Computed values

We ran r²SCAN with spin–orbit coupling on C12H10O12Pb3 (C2/c) and found that its spin splitting of the valence band is 0.00 meV, its valence-band spin-splitting coefficient α is 0.00 eV Å, its conduction-band spin splitting is 0.00 meV and its CB spin-splitting coefficient α is 0.00 eV Å.
When CsAg2TaS4 (Ama2, #40) is calculated with r²SCAN+rVV10, the calculated minimum vertical band gap in the presence of SOC is 2.46 eV.
We ran r²SCAN with spin–orbit coupling on Sr3Te2Se (P-3m1, #164) and found that its spin splitting of the valence band is 0.00 meV, its valence-band spin-splitting coefficient α is 0.00 eV Å, its conduction-band spin splitting is 0.00 meV and its CB spin-splitting coefficient α is 0.00 eV Å.
When ZrPd3Au2 (Cmmm, #65) is calculated with r2SCAN, the average QTAIM atomic volume of Zr is 12.3 Å³, the average QTAIM atomic volume of Pd is 16.5 Å³ and the average QTAIM atomic volume of Au is 18.7 Å³.